reaction of adsorbed Al(CH3CH(CH2)CH3) with adsorbed H to form adsorbed Al and adsorbed CH3CH(CH3)CH3 on the Al/Ru-terminated RuAl(110) surface
functional: optB88-vdW//rev-vdW-DF2
remark: this method puts whole depositions too far uphill
energy change of the surface reaction, each species adsorbed on its own: 0.20 eV

orthorhombic (Pca2_1) Hf0.5Zr0.5O2(001) ferroelectric capacitor with Pd(110) electrodes at zero bias, 8 cation planes thick, ordered alloy, fcc Pd strained to fit the film, abrupt single-domain model, polarization counted from cubic fluorite, polarized from bottom to top, with one O moved from the film's outermost layer into the electrode at the bottom interface, one per 79 Å², neutral cell
functional: RPBE on r²SCAN+rVV10 geometries
remark: the same calculation in r2SCAN+rVV10 missed its lab check; an electrode reconstructed; the defect may be spread over several sites; includes a slide or shear of the stack
energy change on moving that oxygen atom into the electrode: 2.15 eV

parallel-stacked bilayer WS2 along the AbA BcB → AbA CaC sliding path, with +1% biaxial strain applied, stacking notation starts at the bottom, capitals mark anions
functional: rev-vdW-DF2
remark: not checked against measurements; this method probably binds layers somewhat too strongly
layer-layer binding energy: 22.08 meV Å⁻²
sliding activation barrier E_a: 15.94 meV per unit cell
sliding barrier per area ΔE/A: 1.796 meV Å⁻²

Ag in place of one Ni atom in the top plane of the ferromagnetic Ni(100) surface
functional: r²SCAN+rVV10 on rescaled rev-vdW-DF2 geometries
remark: the same calculation in rev-vdW-DF2 missed its lab check on pure metals
formation energy of substitutional Ag on the Ni site, referenced to solid Ag and ferromagnetic solid Ni: -0.15 eV
segregation energy relative to the equivalent site 5.2 Å below the surface (negative if this site is favored): -1.43 eV

N2H4* on hfac-precovered Rh(111) (1.3 hfac/nm²), 1.57 nm² cell, hfac: hexafluoroacetylacetonate
functional: rev-vdW-DF2
remark: this method missed its lab check on clean surfaces; the clean surface's cell may differ in width
change in adsorbate binding energy from the clean surface (positive = weakened, negative = strengthened): -0.60 eV

hydroxylated monoclinic HfO2(001), with 7.6 bridging OH per nm², then modified (OH replaced by Br: 3.8 per nm²), recoil ejection of HfBr from the surface, kick along the outward normal to the group HfBr as a whole with ligands that it shared with its neighbours, which has 5 Hf-O and 1 Br-Hf bonds to the surface and whose Hf lies 2.60 Å below the highest atom, 1.06 nm² cell at 0 K, one trajectory after a recoil of 11.91 eV, the departing fragment being the kicked atoms with any ligands that hung on them, less any that have broken away
functional: r²SCAN molecular dynamics
remark: may be off, as the trajectory didn't conserve energy well
surface-normal kinetic energy of the escaping fragment at 253.3 fs: 0.91 eV
surface-normal kinetic energy of the escaping fragment at 313.3 fs: 0.94 eV
surface-normal kinetic energy of the escaping fragment at 368.52 fs: 1.24 eV
surface-normal kinetic energy of the escaping fragment at 424.74 fs: 0.80 eV
surface-normal kinetic energy of the escaping fragment at 499.67 fs: 0.44 eV
surface-normal kinetic energy of the escaping fragment at 595.02 fs: 0.41 eV

S_Si with additional H near the SiO2/Si(001) interface of model 3, 3.7 Å deep in Si, measured from interface 1
functional: r2SCAN meta-GGA
remark: one site in one model; shallow levels aren't counted
equilibrium charge state for any Fermi level position in the Si gap: 1 e

post-reaction complex of the ligand exchange TaH3(CH3O)2 + SiH4 → TaH4(CH3O) + SiH3OCH3 in the gas phase, spin multiplicity 1
functional: ωB97X-D3(BJ)
tantalum–oxygen distance for the bond that the reaction cleaves: 2.18 angstrom
MBO of the Ta–O bond that breaks in the reaction: 0.38
silicon–hydrogen distance for the bond that the reaction cleaves: 1.97 angstrom
MBO of the Si–H bond that breaks in the reaction: 0.26
Ta–H distance (bond formed in the reaction): 1.83 angstrom
bond order (Mayer) of the Ta–H bond formed on going from reactants to products: 0.69

surface obtained by adding 10.2 Cl atoms per nm² to pristine Si(100) with tilted dimers in p(2×2) order, one impact of a neutral 25 eV Xe atom, normal incidence aimed 1.55 Å from one Cl and 1.81 Å from another, these lying 0.7 Å and 1.9 Å below the top respectively, slab at 0 K
functional: r2SCAN meta-GGA
remark: not checked against measurements; one trajectory, not a mean
lasting change in total energy on going from the undisturbed target and free incident particle to the relaxed target plus any departed particles at rest: 3.05 eV

Al3Ru2 (I4/mmm, #139), Ir solute, Δμ_i ≤ 0 and vacancy E_f ≥ 0 as the only bounds on the rich limits, no limits from other compounds
functional: r2SCAN meta-GGA
remark: this method missed its lab check
equilibrium E_a for Ru-vacancy-assisted diffusion from the ground-state site, Ru-rich: 6.10 eV
Q (V_Ru mechanism, equilibrium, Al-rich, from the most stable site): 4.18 eV

interstitial H near the interface of Al2O3 on cation-terminated In0.5Ga0.5As(001), 0.1 Å into the amorphous Al2O3 from interface 1, the upper cation-terminated (001) face of In0.5Ga0.5As against Al2O3, bonded to 1 O at charge +1, bonded to 1 O at charge -1
functional: HSE06 hybrid DFT
remark: one site in one model; shallow levels aren't counted
sole stable charge state within the In0.5Ga0.5As band gap: 1 e

the gas-phase abstraction Zn(CH3)2 + Cl → Zn(CH2)(CH3) + HCl
functional: ωB97X-D3(BJ)
Hirshfeld atomic charge of zinc in product 1: 0.46 e
Cl-H bond length in the second product (bond formed by the reaction): 1.28 angstrom
Mayer bond order of the new Cl-H bond in the second product: 0.99
Cl Hirshfeld charge (product 2): -0.13 e